Within CCSD(T)//PBE0-D3(BJ), the gas-phase reaction TiCl3(StBu) → TiCl3 + StBu (remark: not checked against measurements) is found to have a bond dissociation enthalpy at 298 K of 276.4 kJ/mol.
Within r2SCAN molecular dynamics, the recoil ejection of Cl from the surface of Si(111):H (1 H per top Si) + 1.7 HCl/nm² (Cl coordinated to 1 Si of the surface and sitting 0.26 Å below the top atom, one run after a 4.911 eV kick straight out along the normal, lateral cell area 1.15 nm², 0 K) is found to have a potential energy change at 10.28 fs of 0.94 eV, a potential energy change at 22.83 fs of 2.12 eV, a potential energy change at 38.23 fs of 3.10 eV, a potential energy change at 55.83 fs of 3.77 eV and a potential energy change at 80.03 fs of 4.11 eV.